Relaxed structures from a DFT study of an O vacancy near the interface of amorphous HfO2 on amorphous Al2O3

They can include metastable forms and reference structures, such as a clean host or a free molecule. Learned potentials proposed many of the starting structures, and made any amorphous part.

A periodic cell (Al52Hf40O157, charge +2), relaxed in r2SCAN:
249
Lattice="11 0 0 0 11 0 0 0 23.3476" pbc="T T T"
O 0.79 4.469 0.141
Al 3.348 7.1 0.078
Hf 0.101 6.511 0.278
Hf 1.257 9.464 0.346
O 2.475 0.134 0.523
Hf 4.718 2.256 0.452
O 9.704 3.055 0.494
O 7.158 7.277 0.511
O 3.796 5.392 0.562
Hf 8.192 1.829 0.811
Hf 4.553 9.957 1.006
Hf 8.114 8.916 1.107
O 1.772 7.574 1.225
O 10.068 8.163 1.189
O 4.465 7.752 1.391
O 7.5 5.009 1.545
O 8.603 10.966 1.454
O 1.009 1.905 1.65
O 6.341 9.767 1.842
Hf 5.41 5.771 1.852
O 4.427 1.104 2.018
O 5.101 3.708 1.95
O 10.235 5.599 2.012
Hf 0.094 3.721 2.148
O 0.889 9.877 2.334
O 7.075 1.745 2.624
Hf 2.332 0.668 2.737
O 3.448 9.882 2.67
O 1.678 4.384 3.03
Hf 2.97 7.943 3.13
Hf 10.728 8.323 3.156
O 8.488 9.049 3.187
Hf 8.475 5.278 3.313
O 4.004 6.245 3.444
O 6.642 6.495 3.448
Hf 7.386 10.872 3.364
O 9.545 3.47 3.518
Hf 5.267 2.575 3.66
O 1.234 7.152 3.757
O 3.463 1.744 4.133
O 9.48 6.968 4.165
O 7.069 3.982 4.287
O 1.196 0.87 4.388
O 8.939 0.568 4.487
O 4.479 4.157 4.602
Hf 2.583 5.1 4.612
Hf 7.515 7.953 4.739
O 6.391 9.776 4.79
Hf 8.371 2.518 5.03
O 3.251 8.488 5.02
O 10.793 9.152 4.986
O 6.416 1.59 5.177
Hf 5.749 5.568 5.444
Hf 10.729 0.118 5.454
O 1.825 3.494 5.571
O 7.799 6.022 5.62
O 5.774 7.564 5.841
Hf 2.569 1.603 6.049
O 10.113 5.1 6.128
O 1.401 6.05 6.109
Hf 10.605 7.184 6.087
Hf 4.663 9.27 6.085
O 4.112 0.227 6.203
O 10.279 2.083 6.188
O 8.585 8.601 6.257
O 3.878 5.652 6.613
O 1.379 0.014 6.782
O 4.203 2.749 6.842
O 8.142 3.21 6.871
Hf 0.639 4.119 7.079
Hf 5.628 1.291 7.188
O 6.32 5.02 7.327
O 0.969 8.217 7.328
Hf 8.42 5.145 7.407
O 9.871 10.661 7.396
O 7.701 0.869 7.495
Hf 7.909 9.88 7.571
Hf 2.585 6.951 7.712
O 9.618 6.918 7.84
O 5.869 10.163 7.751
O 1.581 2.401 7.876
O 3.748 8.678 7.913
Hf 9.4 1.825 8.083
Hf 4.701 4.218 8.178
Hf 0.609 9.979 8.318
O 10.037 3.839 8.488
O 1.622 5.256 8.452
O 5.945 2.646 8.717
O 3.986 0.956 8.937
O 4.143 5.966 9.28
O 10.914 0.855 9.4
O 8.375 9.331 9.379
O 8.195 5.561 9.457
Hf 4.319 10.02 9.461
O 3.432 3.402 9.646
Hf 2.088 1.732 9.726
O 2.082 10.41 9.678
Hf 9.35 7.34 9.833
O 10.967 8.619 9.801
O 8.729 2.162 9.997
O 2.205 7.261 9.961
O 5.797 8.571 10.114
Hf 2.382 5.137 10.321
O 5.862 0.123 10.509
Hf 9.232 4.104 10.501
Hf 5.16 2.145 10.578
O 1.144 3.616 10.578
O 5.437 4.11 10.886
Hf 4.513 7.217 10.881
O 10.338 5.937 10.974
Hf 7.239 9.748 11.068
Hf 1.456 8.843 11.188
O 3.569 9.02 11.189
Hf 10.123 0.954 11.329
O 3.503 1.491 11.492
O 8.335 7.925 11.472
O 1.114 1.433 11.655
O 8.252 0.404 12.025
O 10.07 2.911 12.006
O 10.796 10.038 11.961
O 7.978 4.441 12.069
O 3.214 5.977 12.058
O 6.047 6.592 12.101
Al 6.263 4.822 12.165
Al 0.772 3.222 12.259
O 5.997 2.144 12.627
Al 10.662 6.283 12.706
O 0.997 7.516 12.703
Al 2.448 1.223 12.871
O 0.678 4.857 13.021
Al 7.447 7.41 12.951
O 6.856 9.185 12.979
Al 7.611 1.587 13.156
O 1.99 10.437 13.24
O 8.987 6.318 13.514
Al 2.584 6.686 13.623
O 10.528 0.983 13.702
O 1.865 2.791 13.657
Al 0.205 10.356 13.662
O 6.366 4.628 13.942
O 3.537 8.172 13.851
Al 8.175 4.628 13.963
O 8.457 2.818 14.142
O 3.733 0.862 14.218
Al 5.304 1.68 14.196
Al 3.414 9.874 14.239
O 6.769 0.661 14.477
Al 6.786 9.883 14.593
Al 1.369 4.29 14.685
O 4.159 5.986 14.713
O 6.713 7.337 14.72
Al 10.008 2.241 14.808
O 1.55 6.155 14.991
Al 4.884 7.624 14.994
O 5.126 9.592 15.077
Al 5.173 4.695 15.236
O 10.751 9.59 15.155
O 10.703 3.841 15.256
O 4.984 2.909 15.436
O 8.136 9.31 15.584
O 8.25 5.182 15.771
Al 8.131 7.393 15.88
O 2.804 10.136 15.855
Al 3.036 0.855 16.024
O 9.609 1.242 16.185
O 2.407 4.249 16.157
O 9.868 7.056 16.166
Al 10.007 5.086 16.435
Al 9.296 10.456 16.367
Al 0.028 8.381 16.457
O 4.494 7.887 16.74
Al 1.99 5.987 16.805
O 4.616 0.724 16.892
O 5.743 4.987 16.934
O 2.005 1.765 16.965
Al 4.291 9.814 16.971
Al 5.274 2.337 17.14
O 1.537 7.77 17.187
Al 7.475 4.493 17.288
O 6.981 2.689 17.415
Al 8.611 1.86 17.534
O 0.375 5.425 17.488
O 7.433 7.306 17.514
O 8.072 0.102 17.641
Al 2.355 3.32 17.639
O 9.228 3.791 17.584
O 10.329 9.661 17.588
Al 5.784 7.8 17.929
O 5.691 9.557 18.116
O 3.087 5.609 18.214
O 4.16 3.22 18.285
O 2.976 9.987 18.307
Al 4.758 5.136 18.458
Al 2.124 8.489 18.686
Al 7.129 10.246 18.816
O 1.184 3.54 18.976
O 7.765 5.133 18.96
O 9.229 1.968 19.184
Al 0.252 5.095 19.227
O 5.449 6.676 19.204
Al 10.702 10.324 19.189
Al 8.104 6.931 19.268
Al 2.692 0.214 19.534
O 0.91 0.559 19.497
Al 8.825 3.755 19.515
O 9.819 6.819 19.55
O 7.779 8.808 19.589
O 0.703 8.961 19.669
O 3.099 7.915 20.015
O 6.769 0.413 20.142
O 2.807 1.889 20.08
Al 1.031 2.229 20.137
O 5.342 4.433 20.136
O 1.16 6.286 20.093
Al 3.969 3.187 20.297
O 9.502 10.727 20.396
O 10.241 4.222 20.486
Al 0.038 7.582 20.53
Al 8.33 1.262 20.554
O 3.813 10.554 20.729
O 7.82 3.017 20.791
Al 2.778 6.268 20.779
Al 5.793 6.057 20.952
O 7.376 6.895 21.029
O 3.002 4.464 21.125
Al 4.073 8.78 21.228
Al 5.367 0.252 21.309
Al 7.341 8.628 21.299
O 5.058 2.216 21.361
Al 6.385 3.43 21.615
O 5.757 9.318 21.567
O 4.4 6.908 21.738
O 0.533 2.4 21.846
Al 9.616 10.619 22.148
O 0.147 8.11 22.23
O 8.572 1.023 22.311
Al 10.41 3.853 22.336
O 6.409 5.037 22.357
O 2.012 6.313 22.459
O 8.482 9.297 22.468
O 9.5 5.521 22.703
Al 2.546 4.522 22.905
O 3.201 8.902 22.853
O 0.168 10.953 22.871
O 5.255 0.367 23.073
O 2.855 2.749 23.214
Al 7.801 5.734 23.249
Al 1.372 1.514 23.263
O 6.644 2.679 23.263

A periodic cell (Al52Hf40O157, charge +1, net moment 1 μB), relaxed in r2SCAN:
249
Lattice="11 0 0 0 11 0 0 0 23.3476" pbc="T T T"
Al 3.324 7.165 0.068
O 0.766 4.514 0.157
Hf 0.055 6.551 0.279
Hf 1.219 9.504 0.348
Hf 4.712 2.268 0.445
O 2.442 0.168 0.53
O 9.682 3.086 0.52
O 7.142 7.315 0.55
O 3.759 5.454 0.565
Hf 8.185 1.844 0.841
Hf 4.532 9.994 1.027
Hf 8.088 8.968 1.135
O 1.747 7.617 1.209
O 10.046 8.212 1.177
O 4.437 7.813 1.381
O 8.599 10.983 1.477
O 7.467 5.021 1.585
O 0.992 1.938 1.658
O 5.063 3.728 1.947
Hf 5.357 5.789 1.875
O 6.311 9.814 1.893
O 4.421 1.102 2.001
O 10.194 5.619 2.015
Hf 0.074 3.754 2.153
O 0.858 9.899 2.333
O 7.053 1.753 2.618
Hf 2.323 0.701 2.736
O 3.413 9.91 2.686
O 1.659 4.419 3.026
Hf 2.917 7.969 3.13
Hf 10.68 8.357 3.164
O 8.446 9.052 3.211
Hf 8.448 5.263 3.341
O 3.93 6.256 3.385
Hf 7.344 10.897 3.444
O 9.53 3.46 3.512
O 6.602 6.468 3.494
Hf 5.279 2.595 3.659
O 1.178 7.184 3.75
O 3.47 1.776 4.109
O 9.44 6.955 4.152
O 7.06 3.952 4.318
O 1.216 0.857 4.399
O 8.962 0.562 4.472
O 4.492 4.193 4.588
Hf 2.59 5.093 4.611
Hf 7.498 7.914 4.754
O 6.458 9.754 4.922
Hf 8.379 2.501 5.037
O 3.24 8.457 5.024
O 10.771 9.159 4.984
O 6.436 1.51 5.102
Hf 10.743 0.111 5.47
O 1.837 3.457 5.518
Hf 5.752 5.532 5.546
O 7.786 5.985 5.679
O 5.763 7.536 5.873
Hf 2.592 1.576 6.035
O 4.129 0.194 6.13
O 10.094 5.031 6.068
O 1.386 6.008 6.1
Hf 10.568 7.127 6.068
Hf 4.63 9.224 6.141
O 10.287 2.067 6.194
O 8.643 8.483 6.254
O 3.879 5.631 6.636
O 4.235 2.737 6.823
O 1.389 10.988 6.786
O 8.102 3.155 6.88
Hf 0.637 4.051 7.024
Hf 5.603 1.229 7.212
O 0.94 8.178 7.311
O 6.296 4.979 7.434
O 9.845 10.602 7.384
O 7.659 0.812 7.454
Hf 8.44 5.073 7.453
Hf 7.876 9.802 7.487
Hf 2.533 6.903 7.734
O 1.675 2.38 7.828
O 9.7 6.793 7.846
O 5.833 10.106 7.761
O 3.723 8.624 7.946
Hf 9.351 1.75 8.082
Hf 4.64 4.179 8.244
Hf 0.597 9.924 8.31
O 10.061 3.787 8.416
O 1.738 5.094 8.387
O 5.888 2.593 8.739
O 3.987 0.844 8.815
O 8.203 8.993 9.192
O 0.013 0.867 9.272
O 4.081 5.959 9.306
O 8.302 5.467 9.501
Hf 4.375 9.939 9.521
Hf 2.159 1.566 9.623
O 2.092 10.31 9.694
O 3.359 3.347 9.806
Hf 9.337 7.303 9.82
O 10.885 8.716 9.847
O 8.754 2.191 9.945
O 1.931 7.153 9.884
O 5.824 8.556 10.16
Hf 2.244 5.15 10.35
O 5.97 0.13 10.449
Hf 9.525 4.047 10.492
Hf 5.23 2.125 10.619
O 0.776 3.811 10.592
O 5.546 4.133 10.841
Hf 4.676 7.096 10.886
O 10.408 6.036 11.017
Hf 7.427 9.819 11.023
O 3.541 8.796 11.136
Hf 10.127 0.785 11.171
Hf 1.442 8.752 11.209
O 3.617 1.225 11.368
O 1.186 1.437 11.521
O 8.428 7.991 11.495
O 10.022 2.644 12.018
O 3.237 5.975 12.029
O 8.216 4.427 12.066
Al 6.499 4.779 12.087
O 6.21 6.551 12.081
O 10.873 10.053 12.093
O 8.359 0.402 12.171
Al 0.701 3.119 12.242
O 6.114 2.207 12.617
Al 10.691 6.261 12.748
Al 2.551 1.222 12.762
O 1.087 7.42 12.821
Al 7.521 7.471 12.956
O 6.892 9.22 12.965
Al 7.746 1.679 13.17
O 0.458 4.714 13.151
O 2.113 10.435 13.178
O 2.114 2.916 13.328
O 9.039 6.398 13.56
Al 2.738 6.636 13.643
Al 0.383 10.47 13.745
O 6.578 4.665 13.878
Al 8.357 4.655 13.949
O 0.067 1.165 14.014
O 3.504 8.221 13.987
O 3.826 0.954 14.124
Al 5.396 1.722 14.197
O 8.613 2.843 14.21
Al 3.465 9.994 14.285
O 6.865 0.722 14.483
O 4.356 6.012 14.618
Al 6.831 9.947 14.559
Al 1.503 4.022 14.666
O 6.767 7.37 14.741
Al 10.123 2.269 14.946
Al 4.937 7.687 14.995
O 1.908 5.78 15.053
O 5.17 9.642 15.105
Al 5.425 4.779 15.173
O 10.784 9.668 15.189
O 5.2 3.015 15.395
O 10.852 3.799 15.445
O 8.173 9.338 15.573
O 8.422 5.174 15.781
O 2.819 10.454 15.849
O 2.448 3.048 15.929
Al 8.184 7.451 15.883
Al 3.04 1.232 16.103
O 9.945 7.136 16.198
O 9.611 1.255 16.274
Al 10.172 5.195 16.448
Al 9.323 10.465 16.36
Al 0.058 8.492 16.498
O 4.795 0.842 16.747
O 4.439 7.868 16.71
Al 2.103 6.193 16.792
O 5.898 5.039 16.906
Al 4.301 9.991 16.937
Al 5.463 2.422 17.089
O 1.614 7.896 17.145
Al 7.639 4.646 17.333
O 7.186 2.821 17.36
O 0.616 5.512 17.397
O 7.434 7.299 17.518
O 8.024 0.043 17.637
Al 8.536 1.716 17.585
O 10.346 9.734 17.625
Al 2.512 3.322 17.74
O 2.524 1.506 17.774
O 3.193 5.206 17.77
O 9.5 4.302 17.893
Al 5.731 7.788 17.888
O 5.683 9.55 18.075
O 3.034 10.01 18.281
O 4.417 3.195 18.359
Al 4.891 5.046 18.426
Al 2.13 8.617 18.703
Al 7.081 10.239 18.844
O 1.174 3.554 18.934
Al 0.158 5.071 19.096
O 7.622 5.157 19.067
O 9.151 2.079 19.157
O 5.323 6.661 19.157
Al 10.719 10.386 19.248
Al 2.72 0.486 19.273
Al 8.076 6.956 19.293
O 9.802 6.785 19.506
O 0.891 0.622 19.581
Al 8.817 3.867 19.599
O 7.792 8.835 19.604
O 0.666 8.964 19.652
O 1.175 6.258 19.979
O 3.062 7.931 19.999
O 6.75 0.478 20.114
Al 1.03 2.308 20.195
O 5.343 4.476 20.228
O 2.779 2.01 20.281
Al 3.991 3.237 20.398
O 9.466 10.809 20.394
O 10.276 4.244 20.546
Al 0.039 7.542 20.482
Al 8.306 1.328 20.571
O 3.803 10.667 20.592
Al 2.723 6.327 20.838
O 7.851 3.082 20.879
Al 5.733 6.102 20.982
O 7.304 6.944 21.01
O 3 4.545 21.151
Al 4.007 8.904 21.174
Al 5.324 0.312 21.276
Al 7.298 8.668 21.306
O 5.091 2.263 21.423
O 5.713 9.37 21.497
Al 6.399 3.499 21.677
O 4.351 6.972 21.746
O 0.496 2.431 21.901
O 0.084 8.091 22.181
Al 9.568 10.65 22.151
O 8.519 1.044 22.328
Al 10.388 3.881 22.366
O 6.381 5.106 22.416
O 1.957 6.364 22.466
O 8.43 9.334 22.475
O 9.453 5.549 22.725
O 3.159 8.967 22.818
Al 2.521 4.565 22.929
O 0.118 10.965 22.875
O 5.226 0.371 23.051
O 2.848 2.799 23.236
Al 1.363 1.554 23.27
O 6.641 2.726 23.313
Al 7.777 5.762 23.32

A periodic cell (Al52Hf40O157, charge +1, net moment 1 μB), relaxed in r2SCAN:
249
Lattice="11 0 0 0 11 0 0 0 23.3476" pbc="T T T"
Al 7.808 5.747 0.011
Al 3.325 7.168 0.043
O 0.768 4.522 0.158
Hf 0.071 6.56 0.256
Hf 1.209 9.505 0.337
Hf 4.711 2.29 0.442
O 2.436 0.175 0.531
O 9.678 3.1 0.524
O 3.767 5.459 0.552
O 7.141 7.272 0.635
Hf 8.183 1.853 0.819
Hf 4.533 9.996 0.992
Hf 8.095 8.954 1.093
O 1.754 7.617 1.2
O 10.071 8.232 1.16
O 4.44 7.816 1.357
O 8.601 10.989 1.472
O 7.498 4.989 1.612
O 0.987 1.943 1.665
Hf 5.396 5.806 1.833
O 6.328 9.815 1.822
O 4.423 1.128 2.005
O 5.078 3.746 1.952
O 10.211 5.652 2.032
Hf 0.077 3.767 2.148
O 0.882 9.89 2.344
O 7.073 1.767 2.632
Hf 2.322 0.694 2.729
O 3.441 9.917 2.672
O 1.672 4.414 3.015
Hf 2.95 7.973 3.097
Hf 10.715 8.321 3.143
O 8.464 9.049 3.177
Hf 8.468 5.283 3.362
O 3.979 6.269 3.389
Hf 7.371 10.889 3.372
O 9.548 3.487 3.542
O 6.617 6.487 3.483
Hf 5.268 2.594 3.652
O 1.226 7.16 3.726
O 3.461 1.765 4.112
O 9.47 6.985 4.181
O 7.064 3.973 4.323
O 1.202 0.858 4.396
O 8.944 0.56 4.489
O 4.481 4.188 4.577
Hf 2.586 5.127 4.589
Hf 7.507 7.962 4.738
O 6.369 9.755 4.762
Hf 8.37 2.505 5.034
O 3.243 8.46 5.005
O 10.784 9.144 4.976
O 6.427 1.557 5.154
Hf 5.761 5.57 5.441
Hf 10.733 0.098 5.461
O 1.845 3.489 5.529
O 7.811 6.019 5.635
O 5.785 7.559 5.861
Hf 2.575 1.576 6.022
O 4.121 0.202 6.15
O 10.1 5.089 6.138
O 1.376 6.049 6.083
Hf 10.566 7.176 6.093
Hf 4.652 9.246 6.069
O 10.298 2.075 6.19
O 8.581 8.599 6.262
O 3.878 5.655 6.578
O 4.225 2.721 6.779
O 1.39 10.979 6.777
O 8.15 3.181 6.885
Hf 0.647 4.069 7.028
Hf 5.615 1.247 7.196
O 6.319 5.01 7.333
O 0.938 8.207 7.315
Hf 8.419 5.119 7.43
O 9.876 10.647 7.407
O 7.69 0.836 7.513
Hf 7.916 9.849 7.609
Hf 2.541 6.942 7.691
O 5.873 10.108 7.734
O 1.629 2.368 7.827
O 9.599 6.908 7.86
O 3.74 8.644 7.897
Hf 9.402 1.793 8.082
Hf 4.65 4.203 8.096
Hf 0.632 9.965 8.334
O 1.749 5.125 8.358
O 10.076 3.802 8.473
O 5.943 2.653 8.69
O 4.026 0.872 8.832
O 4.167 5.961 9.268
O 10.97 0.827 9.379
O 8.387 9.303 9.415
O 8.251 5.509 9.491
Hf 4.354 9.946 9.459
O 3.493 3.391 9.608
Hf 2.157 1.695 9.681
O 2.132 10.328 9.697
O 2.011 7.152 9.834
O 10.948 8.631 9.809
Hf 9.373 7.311 9.867
O 8.763 2.128 9.988
O 5.87 8.522 10.101
Hf 2.4 5.125 10.278
O 5.89 0.083 10.502
O 1.19 3.57 10.545
Hf 9.356 4.043 10.496
Hf 5.262 2.156 10.562
Hf 4.723 7.071 10.876
O 5.458 4.116 10.971
O 10.428 5.912 10.976
O 3.602 8.803 11.118
Hf 7.263 9.725 11.119
Hf 1.497 8.703 11.17
Hf 10.216 0.856 11.324
O 3.554 1.493 11.314
O 8.409 7.926 11.532
O 1.21 1.329 11.622
O 8.33 0.325 11.998
O 10.178 2.811 11.968
O 3.269 6.008 11.973
O 10.906 9.958 11.993
O 8.143 4.388 12.077
O 6.209 6.494 12.121
Al 0.886 3.117 12.229
Al 6.427 4.707 12.217
O 6.209 2.161 12.597
Al 10.764 6.186 12.714
Al 2.64 1.091 12.774
O 1.099 7.404 12.771
Al 7.533 7.368 13.002
O 6.826 9.126 13.024
O 0.76 4.743 13.057
Al 7.784 1.527 13.177
O 2.043 10.415 13.344
O 2.058 2.69 13.536
O 9.113 6.272 13.541
O 4.164 0.556 13.648
Al 2.744 6.6 13.613
O 10.485 0.916 13.678
Al 0.289 10.346 13.694
O 6.583 4.554 13.983
Al 8.368 4.566 14.004
O 3.526 8.186 14.016
Al 5.442 1.595 14.126
O 8.607 2.766 14.163
Al 3.531 9.988 14.339
O 6.907 0.586 14.471
O 4.369 5.853 14.469
Al 1.498 4.073 14.707
O 6.776 7.284 14.749
Al 6.783 9.817 14.657
Al 10.134 2.174 14.871
Al 4.906 7.526 15.017
O 1.945 5.831 15.07
Al 5.338 4.601 15.195
O 10.792 9.596 15.193
O 10.776 3.82 15.292
O 5.162 9.497 15.324
O 5.117 2.787 15.425
O 8.184 9.244 15.595
O 8.442 5.158 15.805
O 3.057 10.825 15.844
Al 8.172 7.374 15.922
O 2.337 3.209 16.056
O 9.625 1.215 16.248
Al 2.143 1.337 16.176
O 9.937 7.101 16.232
Al 10.228 5.205 16.449
Al 9.318 10.416 16.362
Al 0.056 8.443 16.528
O 4.294 7.32 16.677
Al 2.301 6.263 16.813
O 5.847 4.901 16.906
Al 4.336 10.317 17.061
Al 5.502 2.37 17.185
O 1.63 7.927 17.162
O 7.25 2.843 17.319
Al 7.629 4.651 17.327
O 0.729 5.514 17.34
O 5.369 0.69 17.419
O 7.339 7.196 17.493
Al 8.525 1.664 17.554
O 10.372 9.721 17.623
O 8.041 10.985 17.614
O 2.622 1.578 17.831
Al 2.571 3.413 17.83
Al 5.588 7.617 17.826
O 9.607 4.381 17.947
O 3.211 5.183 17.921
O 5.503 9.324 18.057
O 2.952 10.082 18.249
O 4.454 3.18 18.458
Al 4.929 4.983 18.498
Al 2.115 8.66 18.71
Al 6.842 10.295 18.682
O 1.186 3.553 18.967
Al 0.172 5.053 19.031
O 9.132 2.072 19.124
O 7.618 5.136 19.057
O 5.321 6.593 19.201
Al 10.707 10.398 19.242
Al 2.715 0.517 19.317
Al 8.006 7 19.27
O 0.873 0.656 19.55
O 9.729 6.9 19.501
O 7.654 8.899 19.497
Al 8.83 3.863 19.594
O 0.673 8.999 19.684
O 1.127 6.271 19.965
O 3.068 7.934 19.969
O 6.719 0.453 20.102
Al 1.011 2.322 20.219
O 5.375 4.457 20.319
O 2.758 2.005 20.358
Al 3.995 3.221 20.432
O 9.467 10.809 20.397
Al 8.28 1.301 20.538
O 10.28 4.25 20.55
Al 0.003 7.565 20.467
O 3.805 10.658 20.575
Al 2.697 6.325 20.797
O 7.859 3.068 20.875
Al 5.741 6.117 21.018
O 7.283 7.005 21
O 2.995 4.552 21.138
Al 7.275 8.748 21.209
Al 4.005 8.897 21.165
Al 5.318 0.319 21.28
O 5.096 2.255 21.449
O 5.688 9.388 21.557
Al 6.409 3.517 21.671
O 4.34 6.987 21.744
O 0.478 2.43 21.921
Al 9.558 10.654 22.145
O 0.09 8.098 22.178
O 8.492 1.036 22.318
Al 10.385 3.889 22.358
O 1.955 6.365 22.447
O 8.415 9.325 22.441
O 6.413 5.129 22.45
O 9.464 5.559 22.732
O 3.14 8.976 22.805
Al 2.521 4.575 22.918
O 0.103 10.968 22.885
O 5.213 0.398 23.057
O 2.842 2.812 23.24
Al 1.363 1.565 23.277
O 6.643 2.749 23.32

A periodic cell (Al52Hf40O157, charge +2), relaxed in HSE06:
249
Lattice="11 0 0 0 11 0 0 0 23.3476" pbc="T T T"
Al 3.293 7.126 0.09
O 0.757 4.514 0.169
Hf 0.053 6.536 0.304
Hf 4.68 2.246 0.435
O 7.139 7.332 0.419
Hf 1.216 9.499 0.351
O 2.427 0.17 0.507
O 9.656 3.079 0.538
O 3.758 5.425 0.552
Hf 8.151 1.837 0.801
Hf 4.525 9.966 1.027
Hf 8.07 8.942 1.097
O 1.723 7.598 1.225
O 10.012 8.176 1.202
O 4.422 7.769 1.398
O 8.568 10.979 1.441
O 7.425 5.073 1.535
O 0.988 1.941 1.674
O 5.046 3.7 1.937
Hf 5.329 5.765 1.882
O 6.31 9.784 1.858
O 4.393 1.086 2
O 10.172 5.602 2.005
Hf 0.066 3.755 2.172
O 0.821 9.931 2.311
O 7.03 1.749 2.589
Hf 2.319 0.701 2.739
O 3.369 9.887 2.653
O 1.627 4.434 3.071
Hf 2.898 7.958 3.146
Hf 10.64 8.43 3.166
O 8.456 9.081 3.188
Hf 8.435 5.303 3.305
O 3.913 6.247 3.41
Hf 7.367 10.899 3.385
O 9.521 3.507 3.535
O 6.592 6.499 3.465
Hf 5.279 2.587 3.655
O 1.133 7.268 3.796
O 3.473 1.771 4.126
O 9.445 6.999 4.146
O 7.056 3.973 4.279
O 1.222 0.872 4.405
O 8.955 0.598 4.459
O 4.509 4.189 4.586
Hf 2.617 5.062 4.636
Hf 7.507 7.958 4.742
O 6.37 9.77 4.772
Hf 8.38 2.532 5.036
O 3.273 8.49 5.013
O 10.742 9.194 5.019
O 6.445 1.565 5.136
Hf 10.737 0.156 5.471
Hf 5.78 5.564 5.483
O 1.838 3.479 5.581
O 7.819 6.006 5.593
O 5.786 7.557 5.857
Hf 10.69 7.188 6.043
Hf 2.599 1.605 6.062
O 10.17 5.121 6.126
O 1.466 6.05 6.107
Hf 4.681 9.271 6.08
O 4.135 0.229 6.196
O 10.285 2.092 6.187
O 8.541 8.62 6.26
O 3.916 5.631 6.643
O 1.394 0.026 6.784
O 4.258 2.759 6.831
O 8.173 3.232 6.87
Hf 0.676 4.124 7.1
Hf 5.646 1.286 7.191
O 1.016 8.22 7.319
O 6.374 5.047 7.356
Hf 8.477 5.17 7.395
O 9.894 10.676 7.407
O 7.723 0.882 7.47
Hf 7.934 9.894 7.579
Hf 2.627 6.951 7.735
O 5.894 10.165 7.74
O 9.664 6.947 7.8
O 1.616 2.408 7.869
O 3.779 8.679 7.912
Hf 9.418 1.835 8.085
Hf 4.756 4.221 8.203
Hf 0.643 9.983 8.319
O 10.076 3.836 8.479
O 1.619 5.284 8.473
O 5.983 2.635 8.713
O 4.031 0.954 8.916
O 4.166 5.971 9.285
O 10.952 0.856 9.4
O 8.28 5.566 9.44
O 8.425 9.323 9.373
Hf 4.347 10.021 9.459
O 3.45 3.425 9.605
Hf 2.12 1.74 9.738
O 2.118 10.411 9.672
Hf 9.422 7.33 9.808
O 0.025 8.625 9.805
O 8.774 2.171 9.992
O 2.259 7.268 9.976
O 5.819 8.57 10.109
Hf 2.414 5.131 10.324
O 5.893 0.109 10.501
Hf 9.288 4.102 10.503
Hf 5.207 2.129 10.568
O 1.2 3.589 10.6
O 5.472 4.108 10.844
Hf 4.531 7.223 10.888
O 10.409 5.924 10.966
Hf 7.28 9.727 11.038
Hf 1.493 8.847 11.209
O 3.598 9.033 11.193
Hf 10.171 0.941 11.33
O 3.5 1.557 11.418
O 8.379 7.888 11.422
O 1.156 1.393 11.678
O 8.288 0.4 11.988
O 10.123 2.899 11.995
O 8.009 4.436 12.046
O 10.82 10.021 11.98
Al 6.29 4.795 12.142
O 3.252 5.976 12.055
O 6.084 6.572 12.084
Al 0.831 3.178 12.28
O 6.074 2.162 12.584
Al 10.73 6.25 12.701
O 1.051 7.493 12.712
Al 2.542 1.184 12.873
Al 7.52 7.364 12.903
O 6.968 9.145 12.942
O 0.731 4.822 13.037
Al 7.682 1.613 13.114
O 1.978 10.415 13.298
O 9.05 6.284 13.489
Al 2.646 6.688 13.636
O 10.507 0.976 13.705
O 1.938 2.76 13.66
Al 0.222 10.369 13.68
O 3.628 8.184 13.843
O 3.971 0.637 13.861
O 6.395 4.597 13.921
Al 8.201 4.626 13.942
Al 5.354 1.611 14.129
O 8.504 2.836 14.125
Al 3.484 9.927 14.208
O 6.875 0.665 14.432
Al 6.936 9.898 14.506
Al 1.416 4.255 14.692
O 4.21 5.942 14.66
O 6.798 7.287 14.662
Al 10.023 2.233 14.822
Al 4.987 7.558 14.904
O 1.619 6.137 15.008
O 5.304 9.584 15.012
Al 5.183 4.618 15.198
O 10.787 9.623 15.195
O 10.741 3.818 15.268
O 4.998 2.826 15.384
O 8.191 9.288 15.576
O 8.265 5.171 15.764
Al 8.161 7.362 15.864
O 3 10 15.903
O 9.891 7.053 16.141
O 9.584 1.234 16.189
O 2.395 4.211 16.196
Al 10.01 5.049 16.425
Al 9.315 10.452 16.375
Al 0.022 8.38 16.464
O 4.656 7.861 16.638
Al 4.677 9.767 16.682
Al 1.982 5.977 16.828
O 5.723 4.928 16.909
Al 2.763 0.34 16.959
O 4.57 0.639 17.033
O 1.846 1.707 17.101
Al 5.205 2.284 17.103
O 1.527 7.798 17.217
Al 7.459 4.453 17.265
O 6.931 2.651 17.391
Al 8.558 1.834 17.522
O 0.349 5.442 17.489
O 7.474 7.271 17.507
O 8.06 0.064 17.642
O 9.201 3.755 17.564
O 10.352 9.685 17.612
Al 2.293 3.271 17.654
Al 5.827 7.744 17.92
O 5.71 9.506 18.116
O 3.094 5.647 18.216
O 4.095 3.174 18.28
Al 4.734 5.099 18.432
O 2.607 10.254 18.382
Al 2.033 8.581 18.704
Al 7.139 10.217 18.845
O 7.754 5.101 18.94
O 1.163 3.605 18.994
O 9.171 1.948 19.174
Al 0.199 5.155 19.234
O 5.448 6.637 19.178
Al 10.625 10.365 19.231
Al 8.097 6.889 19.272
Al 8.801 3.727 19.501
O 9.815 6.752 19.574
O 7.764 8.759 19.597
O 0.738 0.642 19.71
O 0.624 9 19.729
Al 2.487 0.266 19.827
O 3.078 7.995 19.964
O 6.718 0.407 20.13
O 5.299 4.411 20.115
O 1.148 6.334 20.079
O 2.68 1.948 20.209
Al 0.899 2.364 20.205
Al 3.908 3.198 20.308
O 9.375 10.707 20.39
Al 8.265 1.264 20.548
O 10.238 4.165 20.483
Al 0.002 7.586 20.56
O 7.775 3.016 20.774
Al 2.765 6.305 20.752
O 3.755 10.558 20.775
Al 5.756 6.04 20.926
O 7.351 6.862 21.017
O 2.977 4.505 21.126
Al 4.048 8.78 21.232
Al 5.336 0.242 21.304
Al 7.311 8.593 21.313
O 5.008 2.211 21.354
O 5.73 9.317 21.515
Al 6.339 3.425 21.597
O 4.359 6.924 21.686
O 0.474 2.458 21.931
Al 9.564 10.637 22.141
O 0.087 8.111 22.249
O 8.542 1.052 22.3
O 6.361 5.031 22.332
Al 10.357 3.882 22.391
O 1.979 6.347 22.446
O 8.435 9.32 22.463
O 9.455 5.524 22.701
O 0.123 10.957 22.847
Al 2.508 4.56 22.897
O 3.173 8.915 22.855
O 5.226 0.353 23.062
O 6.598 2.68 23.247
O 2.825 2.79 23.223
Al 7.741 5.756 23.226
Al 1.34 1.565 23.292
